Computed values

According to r2SCAN, Sc12Pt6Bi [Im-3, no. 204] has an absorption cross section per unit volume of a small sphere in water from 400 to 700 nm of 17 μm²/μm³ and an absorption cross section per unit volume of a small sphere in water from 700 to 1350 nm of 4.7 μm²/μm³.
At the r2SCAN level, SrCu2Sb2 [I4/mmm, no. 139] shows an absorption cross section per unit volume of a small sphere in water from 400 to 700 nm of 13 μm²/μm³ and an absorption cross section per unit volume of a small sphere in water from 700 to 1350 nm of 5.8 μm²/μm³.
According to r2SCAN+rVV10, antiperovskite Nd3PbN has an absorption cross section per unit volume of a small sphere in water from 400 to 700 nm of 17 μm²/μm³ and an absorption cross section per unit volume of a small sphere in water from 700 to 1350 nm of 6.4 μm²/μm³.
At the r2SCAN+rVV10 level, ZrAt2Cl [Cmcm] shows an absorption cross section per unit volume of a small sphere in water from 400 to 700 nm of 4.2 μm²/μm³ and an absorption cross section per unit volume of a small sphere in water from 700 to 1350 nm of 10 μm²/μm³.
According to r2SCAN, LaTiPd6 [P4/mmm, no. 123] has an absorption cross section per unit volume of a small sphere in water from 400 to 700 nm of 9.4 μm²/μm³ and an absorption cross section per unit volume of a small sphere in water from 700 to 1350 nm of 2.5 μm²/μm³.
At the r2SCAN level, SrPtSn [P-62m, no. 189] shows an absorption cross section per unit volume of a small sphere in water from 400 to 700 nm of 19 μm²/μm³ and an absorption cross section per unit volume of a small sphere in water from 700 to 1350 nm of 5.9 μm²/μm³.
According to r2SCAN, Hf8RhPd3 [P4/mmm, no. 123] has an absorption cross section per unit volume of a small sphere in water from 400 to 700 nm of 14 μm²/μm³ and an absorption cross section per unit volume of a small sphere in water from 700 to 1350 nm of 5.2 μm²/μm³.
At the r2SCAN level, RhZn7 [Fm-3m] shows an absorption cross section per unit volume of a small sphere in water from 400 to 700 nm of 13 μm²/μm³ and an absorption cross section per unit volume of a small sphere in water from 700 to 1350 nm of 5.0 μm²/μm³.
According to r2SCAN+rVV10, EuSnP [P4/nmm, no. 129] has an absorption cross section per unit volume of a small sphere in water from 400 to 700 nm of 23 μm²/μm³ and an absorption cross section per unit volume of a small sphere in water from 700 to 1350 nm of 7.7 μm²/μm³.
At the r2SCAN level, ScCu6Al [Pm-3] shows an absorption cross section per unit volume of a small sphere in water from 400 to 700 nm of 13 μm²/μm³ and an absorption cross section per unit volume of a small sphere in water from 700 to 1350 nm of 3.4 μm²/μm³.
According to r2SCAN, La3Rh2Zn [P4/mmm, no. 123] has an absorption cross section per unit volume of a small sphere in water from 400 to 700 nm of 16 μm²/μm³ and an absorption cross section per unit volume of a small sphere in water from 700 to 1350 nm of 5.1 μm²/μm³.
At the r2SCAN level, HfRhCu [Cmcm, no. 63] shows an absorption cross section per unit volume of a small sphere in water from 400 to 700 nm of 15 μm²/μm³ and an absorption cross section per unit volume of a small sphere in water from 700 to 1350 nm of 5.8 μm²/μm³.
At the r2SCAN level, CeTcMnSi2 [I-4m2, no. 119] shows an absorption cross section per unit volume of a small sphere in water from 400 to 700 nm of 16 μm²/μm³ and an absorption cross section per unit volume of a small sphere in water from 700 to 1350 nm of 4.4 μm²/μm³.
At the r2SCAN+rVV10 level, LaYAs2 [R-3m, no. 166] shows an absorption cross section per unit volume of a small sphere in water from 400 to 700 nm of 11 μm²/μm³ and an absorption cross section per unit volume of a small sphere in water from 700 to 1350 nm of 4.3 μm²/μm³.
According to r2SCAN, Ca3Ag3Ga8 [Immm, no. 71] has an absorption cross section per unit volume of a small sphere in water from 400 to 700 nm of 12 μm²/μm³ and an absorption cross section per unit volume of a small sphere in water from 700 to 1350 nm of 4.1 μm²/μm³.
According to r2SCAN, Ni5GaBi [P4/mmm, no. 123] has an absorption cross section per unit volume of a small sphere in water from 400 to 700 nm of 20 μm²/μm³ and an absorption cross section per unit volume of a small sphere in water from 700 to 1350 nm of 3.3 μm²/μm³.
At the r2SCAN level, Nb2AlSb3 [P-4m2, no. 115] shows an absorption cross section per unit volume of a small sphere in water from 400 to 700 nm of 7.0 μm²/μm³ and an absorption cross section per unit volume of a small sphere in water from 700 to 1350 nm of 2.9 μm²/μm³.
According to r2SCAN, SrCaAuGa [Amm2, no. 38] has an absorption cross section per unit volume of a small sphere in water from 400 to 700 nm of 39 μm²/μm³ and an absorption cross section per unit volume of a small sphere in water from 700 to 1350 nm of 6.8 μm²/μm³.
According to r2SCAN, Cu7Si2 [P-3m1, no. 164] has an absorption cross section per unit volume of a small sphere in water from 400 to 700 nm of 20 μm²/μm³ and an absorption cross section per unit volume of a small sphere in water from 700 to 1350 nm of 4.1 μm²/μm³.
According to r2SCAN, RuRhSi2 [Cm] has an absorption cross section per unit volume of a small sphere in water from 400 to 700 nm of 10 μm²/μm³ and an absorption cross section per unit volume of a small sphere in water from 700 to 1350 nm of 5.6 μm²/μm³.
At the r2SCAN level, VNi2Ir2 [C2/m, no. 12] shows an absorption cross section per unit volume of a small sphere in water from 400 to 700 nm of 7.0 μm²/μm³ and an absorption cross section per unit volume of a small sphere in water from 700 to 1350 nm of 2.9 μm²/μm³.
According to r2SCAN, Sc3ZnGa2 [P-3m1] has an absorption cross section per unit volume of a small sphere in water from 400 to 700 nm of 14 μm²/μm³ and an absorption cross section per unit volume of a small sphere in water from 700 to 1350 nm of 3.1 μm²/μm³.
At the r2SCAN level, YRh2P [Cmcm, no. 63] shows an absorption cross section per unit volume of a small sphere in water from 400 to 700 nm of 16 μm²/μm³ and an absorption cross section per unit volume of a small sphere in water from 700 to 1350 nm of 4.8 μm²/μm³.
At the r2SCAN level, CrSi [P213] shows an absorption cross section per unit volume of a small sphere in water from 400 to 700 nm of 11 μm²/μm³ and an absorption cross section per unit volume of a small sphere in water from 700 to 1350 nm of 4.4 μm²/μm³.
According to r2SCAN+rVV10, Ba2Ni3 [P-3m1] has an absorption cross section per unit volume of a small sphere in water from 400 to 700 nm of 25 μm²/μm³ and an absorption cross section per unit volume of a small sphere in water from 700 to 1350 nm of 8.2 μm²/μm³.
According to r2SCAN, Ti4AgAu [P4/mmm, no. 123] has an absorption cross section per unit volume of a small sphere in water from 400 to 700 nm of 14 μm²/μm³ and an absorption cross section per unit volume of a small sphere in water from 700 to 1350 nm of 3.9 μm²/μm³.
According to r2SCAN+rVV10, CsK2CeBr8 [P2/m, no. 10] has an absorption cross section per unit volume of a small sphere in water from 400 to 700 nm of 8.4 μm²/μm³ and an absorption cross section per unit volume of a small sphere in water from 700 to 1350 nm of 13 μm²/μm³.
According to r2SCAN, stibiopalladinite (Pd5Sb2) has an absorption cross section per unit volume of a small sphere in water from 400 to 700 nm of 21 μm²/μm³ and an absorption cross section per unit volume of a small sphere in water from 700 to 1350 nm of 4.9 μm²/μm³.
According to r2SCAN, Ti2CSe [P6_3/mmc, no. 194] has an absorption cross section per unit volume of a small sphere in water from 400 to 700 nm of 17 μm²/μm³ and an absorption cross section per unit volume of a small sphere in water from 700 to 1350 nm of 6.5 μm²/μm³.
According to r2SCAN, Ta3RuPt2 [Pmma, no. 51] has an absorption cross section per unit volume of a small sphere in water from 400 to 700 nm of 12 μm²/μm³ and an absorption cross section per unit volume of a small sphere in water from 700 to 1350 nm of 4.0 μm²/μm³.
According to r2SCAN, Mg5Zn2In [I4/mcm, no. 140] has an absorption cross section per unit volume of a small sphere in water from 400 to 700 nm of 7.2 μm²/μm³ and an absorption cross section per unit volume of a small sphere in water from 700 to 1350 nm of 1.7 μm²/μm³.
According to r2SCAN, ZrCuAg [P-6m2, no. 187] has an absorption cross section per unit volume of a small sphere in water from 400 to 700 nm of 15 μm²/μm³ and an absorption cross section per unit volume of a small sphere in water from 700 to 1350 nm of 4.5 μm²/μm³.